{"formula": "HgBe2Te3", "sg": "I-4m2", "xc": "r2SCAN+rVV10", "net magnetic moment μ [μB/atom]": 0.0}
{"formula": "theta-CuAl₂", "experimental value": "formation enthalpy -40.2 kJ/mol (θ)", "xc": "r2SCAN meta-GGA", "formation energy per atom [eV/atom]": -0.2}
{"formula": "orthorhombic Zr₆Ge₅", "sg": "Ibam, #72", "xc": "r2SCAN meta-GGA", "net magnetic moment μ [μB/atom]": 0.0}
{"formula": "monoclinic NaMgPd₃Pt₃AlSi₃", "sg": "Cm, #8", "xc": "r2SCAN meta-GGA", "ρ [g/cc]": 8.86, "formation energy with respect to competing phases [meV per atom]": 84, "cohesive energy (E_coh) [eV/atom]": 4.85, "total density of states (TDOS) at EF [per eV per atom]": 0.31}
{"formula": "Li6Ca3MgP2N8", "sg": "P1", "xc": "a fit to the RPA's screening (on r2SCAN's bands)", "reciprocal screening length [Å⁻¹]": 1.34}
{"formula": "rhombohedral Bi₂Te₃", "experimental value": "density 7.5 g/cm³ (solid at its melting point), cohesive energy 2.34 eV per atom (heats of formation)", "xc": "r2SCAN+rVV10", "ρ [g/cc]": 7.59, "formation energy with respect to competing phases [meV per atom]": -64, "cohesive energy (E_coh) [eV/atom]": 2.79}
{"formula": "hexagonal LuZr₂TaPbC₃", "sg": "P6̄m2, #187", "xc": "r2SCAN meta-GGA", "shear modulus [GPa]": 104, "Young modulus [GPa]": 256}
{"formula": "trigonal Ni₂GaGe₂", "sg": "P3̄m1, #164", "xc": "r2SCAN meta-GGA", "formation energy per atom [eV/atom]": -0.1}